Computed values

MgHg4SSeTe3 in Cm was studied in r2SCAN (remark: without LO-TO splitting), where its highest Γ-point phonon frequency equals 302 cm^-1.

S2 Te1 in R-3m, #166 (-1% (0001) biaxial strain) was studied in HSE06+D3 (remark: without LO-TO splitting), where its highest Γ-point phonon frequency equals 318 cm^-1.

Within r2SCAN, Al1 B1 Ta1 in Cmcm, #63 (cell parameters taken from MoAlB) is found to have an average distance from each atom to its closest neighbor of 2.175 Å and a mean distance between the tantalum site and the 6 closest atoms of 2.363 Å.

CaMgVI6 in P312 (+2% biaxial strain in the (0001) plane, other dimensions held) was studied in r²SCANh, where its calculated E_g equals 3.59 eV.